Q: What does r²SCAN give for the (110) surface of Sc4Rh3Cu [P4/mmm] (9.0 Å film)?
A: The WF is 3.9 eV.

Q: What does r²SCAN+D3(BJ) give for the (10-11) surface of V2Ru [P-3m1] (10.7 Å film)?
A: The WF is 3.9 eV.

Q: What does N12 give for a film with its surfaces parallel to the (001) planes of Pt2SnBi (~15 Å slab cut parallel to the {10-10} planes of the hexagonal parent structure)?
A: The WF is 3.8 eV.

Q: What does HSE give for a (001)-oriented VB surface [Pnma] (4.3 Å slab)?
A: The WF is 4.2 eV.

Task: estimate the DFT-LDA result for a (010)-oriented Ti2NbMo3 surface [Amm2] (6.5 Å slab).
Answer: WF 4.3 eV

Task: estimate the GGA-PBEsol result for the (100) surface of UCuSb2 [P4/nmm] (8.6 Å film).
Answer: WF 4.0 eV

Task: estimate the HSE result for a film with its surfaces parallel to the (100) planes of Pd7In (about 8 Å thick, with magnesium in place of the outermost indium).
Answer: WF 4.9 eV

Q: What does GGA-PBEsol give for a film with its surfaces parallel to the (0001) planes of Rh2Co (~13 Å slab cut parallel to the {111} planes of the cubic parent structure)?
A: The WF is 5.3 eV.